With PBEsol, we obtain for a 6-atom Sn cluster adsorbed on Si(111) whose top Si atoms each carry one CH3 (lowest total energy among the structures sampled, no cluster-surface reaction) (remark: the same calculation in r2SCAN+rVV10 missed its lab check; the program warned about an electronic state) an E_bind per atom, free-atom reference (positive = stable) of 2.93 eV.
With r2SCAN+rVV10, we obtain for Pd5 cluster on freestanding monolayer MoS2 with one in 16 top S atoms missing (lowest total energy among the structures sampled, no cluster-surface reaction) (remark: this method missed its lab check) an E_bind per atom, free-atom reference (positive = stable) of 3.31 eV.